Simulation summary

Si-I, substitutional Te, charge +1, spin 1/2, about Td symmetry, nucleus: Si with 4 Si at 2.36 Å, 5.91 Å from the atom with the most spin, mean of 12 alike / HSE06 (remark: probably depends on the cell's size; sensitive to the k-mesh; rough, as it's sensitive to the k-mesh; the isotropic part lacks core polarization) / isotropic hyperfine interaction with the ²⁹Si nucleus -4.74 MHz / ²⁹Si anisotropic HFCC A_aniso (A∥ = A_iso + 2A_aniso) -0.16 MHz
beta-Si3N4 in P6_3/m, no. 176, Ti-on-Si substitution, charge -2, spin 1, about Cs symmetry, nucleus: Si with 4 N at 1.64 to 1.77 Å, 2.97 Å from the atom with the most spin, mean of 2 alike / r²SCAN on HSE06 geometries (remark: the isotropic part lacks core polarization) / isotropic hyperfine interaction with the ²⁹Si nucleus -8.34 MHz / ²⁹Si anisotropic HFCC A_aniso (A∥ = A_iso + 2A_aniso) -0.96 MHz
4H-SiC in P63mc, C on Si's site next to a vacancy of Si, 4H polytype, charge -2, spin 1, on the hexagonal site of Si and the quasi-cubic site of Si, about C1 symmetry, nucleus: Si with 4 C at 1.82 to 1.91 Å, 3.78 Å from the atom with the most spin / HSE06 (remark: the isotropic part lacks core polarization) / isotropic hyperfine interaction with the ²⁹Si nucleus 14.9 MHz / ²⁹Si anisotropic HFCC A_aniso (A∥ = A_iso + 2A_aniso) 0.37 MHz